SnPbSTe [Cm, No. 8], (010) surface plane, 8.6 Å thick layer; HISS (remark: doubtful: it includes the strain energy of another functional's geometry); γ_surf: 0.2 J/m²
CsK2Li3Se3O12 [Imm2]; hybrid DFT (HSE06) (remark: doubtful); harmonic mean of the directional hole effective masses: 2.997 m_0
AlGaZn2Ca [I-4m2, No. 119], Cd_Zn, 1 out of 10; hybrid DFT (HSE06); average DOS within approximately ±0.4 eV of the Fermi level: 0.300 states/eV per atom
MoTa2Zr2C5 [Cm, No. 8], Sn_Ta (site 1 of 2), 1 out of 6; hybrid DFT (HSE06); ΔE_sub: 5.9 eV
Zn2HgS2Te [Imm2, No. 44], (100) surface plane, 6.0 Å thick layer; DFT-PBEsol; theoretical Eg: 1.6 eV
ordered W0.5Mo0.5STe [P21/m, No. 11], P_S (next to 3 W), 1 out of 8; HSE06+D3(BJ); ΔE_sub: 1.8 eV
ordered SrMg0.25Zn0.75 [Pmm2, No. 25], Mg_Sr^0 (next to 7 Zn), 32 atoms per supercell; DFT-PBEsol; average DOS within approximately ±0.4 eV of the Fermi level: 0.869 states/eV per atom
NiRb2Sb2, (100) film, ~7 Å thick, indexed on the ordered crystal's axes, outermost Sb replaced by As; HLE16; electron affinity (EA): 1.4 eV
Ti2Pt9Ge [P4/mmm], Au substituting for Pt (site 1 of 4), 1 in 18; DFT (r2SCAN); ΔE_sub: 0.9 eV
PbZnYb, (10-10) film, ~8 Å thick; DFT (r2SCAN); average DOS within approximately ±0.2 eV of the Fermi level: 0.550 states/eV per atom
LiNbO3-type zinc metagermanate, Cu_Zn, 1 out of 8; r²SCAN+D3(BJ)-ATM; total magnetic moment per cell: 1 Bohr magnetons; largest on-site spin moment: 0.680 Bohr magnetons
BiCuS2 [Fdd2, No. 43], (100) surface plane, 7.6 Å thick layer; hybrid DFT (HSE06); electron affinity (EA): 3.0 eV